[rVV10] NiRe2O8 (P-3m1), neutral Ni-on-Re antisite, 33-atom cell, from the pure elements: defect formation energy = 8.94 eV
[DFT (PBEsol)] InGeGaTe₃ (P3m1, No. 156), neutral Va_Te (next to 3 Ga and 3 In), 24-atom cell, from the pure elements (remark: doubtful): defect formation energy = 1.42 eV
[HSE06 hybrid DFT] Pb₃MgSe₂Te₂ (R3m, No. 160), neutral Pb_Te (next to 6 Pb), 32-atom cell, from the pure elements (remark: doubtful: it includes the strain energy of another functional's geometry): defect formation energy = 2.66 eV
[HSE06 hybrid DFT] Ga₅Zn₃Sr₂ (P4̄m2, No. 115), neutral Va_Zn (4-fold site), 30-atom cell, from the pure elements (remark: doubtful: it includes the strain energy of another functional's geometry): defect formation energy = 0.90 eV
[r2SCAN meta-GGA] RhCo3N (Pm-3m), neutral N vacancy, 40-atom cell, from the pure elements: defect formation energy = 0.04 eV
[MACE-MPA-0 (machine-learned potential)] Co₂IrSc₄ (R3̄m, No. 166), neutral Ir_Sc (11-fold site), 28-atom cell, from the pure elements: defect formation energy = 0.29 eV
[PET-OMat-S (machine-learned potential)] Zr4Co7Ge3Si3 (R3m), neutral Co vacancy (6-fold site), 34-atom cell, from the pure elements: defect formation energy = 2.20 eV
[HSE06 hybrid DFT] LaV2Si2C (P4/mmm), neutral V vacancy, 24-atom cell, from the pure elements (remark: doubtful: it includes the strain energy of another functional's geometry): defect formation energy = 3.00 eV